crystal	space group	method	remark	highest zone-center phonon [cm-1]
Hf3N4	C2/m	r²SCAN	without LO-TO splitting	769